PET-OMat-S (machine-learned potential) predicts that Be$_2$YNbSi$_2$ [P-3m1, #164] has a Voigt–Reuss–Hill shear modulus of 109.2 GPa, a Young's modulus E in the Hill approximation of 255.1 GPa, an elastic constant C$_{11}$ of 290.8 GPa, an elastic constant C$_{12}$ of 63.59 GPa, an elastic constant C$_{13}$ of 60.43 GPa and an elastic constant C$_{33}$ of 213.7 GPa.
EAM (force field) gives CoNiAl$_2$ [Cmcm, #63] a Voigt–Reuss–Hill shear modulus of 90.31 GPa and a Young's modulus E in the Hill approximation of 228.4 GPa.
PBE predicts that Al2SbAs [P-4m2] has a Voigt–Reuss–Hill shear modulus of 33.62 GPa, a Young's modulus E in the Hill approximation of 84.37 GPa and an AlSb–AlAs mixing energy (F-43m endmembers as reference) of 32.70 meV per atom.
PBEsol predicts that ordered GaP$_{0.5}$As$_{0.5}$ [Pmn2$_1$, #31] has a Voigt–Reuss–Hill shear modulus of 47.26 GPa, a Young's modulus E in the Hill approximation of 117.6 GPa, a ν$_H$ of 0.245, a Vickers hardness predicted by an empirical model of 7.136 GPa, a longitudinal wave velocity of the polycrystalline aggregate of 5.409 km/s and a polycrystalline transverse sound velocity of 3.145 km/s.
PET-OMat-S (machine-learned potential) predicts that Cd$_2$AsCl [R3m, #160] has a Voigt–Reuss–Hill shear modulus of 7.88 GPa, a Young's modulus E in the Hill approximation of 21.33 GPa, an elastic constant C$_{11}$ of 56.42 GPa, an elastic constant C$_{12}$ of 37.04 GPa, an elastic constant C$_{13}$ of 10.65 GPa and an elastic constant C$_{33}$ of 23.50 GPa.
PET-OMat-S (machine-learned potential) predicts that WAlN$_2$ [P3m1, #156] has a Voigt–Reuss–Hill shear modulus of 87.92 GPa, a Young's modulus E in the Hill approximation of 234.5 GPa, an elastic constant C$_{11}$ of 333.6 GPa, an elastic constant C$_{12}$ of 184.9 GPa, an elastic constant C$_{13}$ of 149.6 GPa and an elastic constant C$_{33}$ of 495.6 GPa.
PET-OMAD-S (machine-learned potential) gives TiNbC [P3m1] (remark: doubtful: the cell is unstable against strain in DFT) a Voigt–Reuss–Hill shear modulus of 71.25 GPa, a Young's modulus E in the Hill approximation of 186.6 GPa, an elastic constant C$_{11}$ of 344.3 GPa, an elastic constant C$_{12}$ of 85.00 GPa, an elastic constant C$_{13}$ of 83.56 GPa and an elastic constant C$_{33}$ of 283.0 GPa.
GFN1-xTB (tight binding) gives α-Sn [Fd-3m, #227] a Voigt–Reuss–Hill shear modulus of 17.59 GPa, a Young's modulus E in the Hill approximation of 47.97 GPa, an elastic constant C$_{11}$ of 74.61 GPa, an elastic constant C$_{12}$ of 50.91 GPa and an elastic constant C$_{44}$ of 22.91 GPa. Experiment gives it a C11 of 69 GPa (cubic, single crystal), a C12 of 29.3 GPa (gray tin, 300 K) and a C44 of 36.2 GPa (semiconducting form). Experiment gives Sn (body-centred tetragonal, I41/amd) a shear modulus of 19 GPa. Experiment gives Sn (tetragonal, I41/amd) a Young's modulus of 49.9 GPa.
PBEsol gives Sc$_2$InGaO$_6$ [R3, #146] a Voigt–Reuss–Hill shear modulus of 74.16 GPa, a Young's modulus E in the Hill approximation of 196.4 GPa, an elastic constant C$_{11}$ of 310.2 GPa, an elastic constant C$_{12}$ of 162.2 GPa, an elastic constant C$_{13}$ of 123.1 GPa and an elastic constant C$_{33}$ of 254.3 GPa.
PBE gives CdZnGeO$_4$ [Pmma, #51] a Voigt–Reuss–Hill shear modulus of 54.76 GPa, a Young's modulus E in the Hill approximation of 145.4 GPa, a ν$_H$ of 0.328, a longitudinal wave velocity of the polycrystalline aggregate of 5.907 km/s, a polycrystalline transverse sound velocity of 2.989 km/s and a θ$_D$^el of 433.7 K.
EAM (force field) gives AgAu [P4/mmm, #123] a Voigt–Reuss–Hill shear modulus of 34.50 GPa, a Young's modulus E in the Hill approximation of 95.49 GPa and an enthalpy of mixing ΔH$_{mix}$ with respect to pure Fm-3m silver and Fm-3m gold of 1.003 meV per atom.
MACE-MPA-0 (machine-learned potential) predicts that HfZrCN [Pmn2$_1$, #31] has a Voigt–Reuss–Hill shear modulus of 147.5 GPa and a Young's modulus E in the Hill approximation of 370.3 GPa.
PBE gives Pb$_2$ZrTiO$_6$ [Amm2, #38] a Voigt–Reuss–Hill shear modulus of 22.53 GPa, a Young's modulus E in the Hill approximation of 60.33 GPa, a ν$_H$ of 0.339 and a longitudinal wave velocity of the polycrystalline aggregate of 3.509 km/s. In experiments on PbZr0.5Ti0.5O3 (alloy), the shear modulus is 30 GPa (ceramic, sample possibly porous).
PET-MAD-S 1.6 (machine-learned potential) predicts that In$_4$Al$_2$As$_3$N$_3$ [Cm, #8] has a Voigt–Reuss–Hill shear modulus of 37.48 GPa, a Young's modulus E in the Hill approximation of 99.06 GPa, a highest zone-center phonon frequency of the computed cell of 667.4 cm⁻¹, an In$_2$AlN$_3$–In$_2$AlAs$_3$ mixing energy (Cmc21 endmembers as reference) of 137.5 meV per atom, a ν$_H$ of 0.322 and a Vickers hardness predicted by an empirical model of 5.660 GPa.
MACE-MPA-0+D3(BJ) (machine-learned potential) gives InGaScAlO$_6$ [Cm, #8] a Voigt–Reuss–Hill shear modulus of 39.02 GPa, a Young's modulus E in the Hill approximation of 106.3 GPa, a highest zone-center phonon frequency of the computed cell of 701.5 cm⁻¹, an InGaAl$_2$O$_6$–InGaSc$_2$O$_6$ mixing energy (Cm endmembers as reference) of 59.54 meV per atom, a ν$_H$ of 0.362 and a longitudinal wave velocity of the polycrystalline aggregate of 6.038 km/s.
EAM (force field) predicts that FeCo$_2$Ni$_4$ [R-3m, #166] has a Voigt–Reuss–Hill shear modulus of 68.29 GPa, a Young's modulus E in the Hill approximation of 180.3 GPa, an elastic constant C$_{11}$ of 294.5 GPa, an elastic constant C$_{12}$ of 119.8 GPa, an elastic constant C$_{13}$ of 90.36 GPa and an elastic constant C$_{33}$ of 315.1 GPa.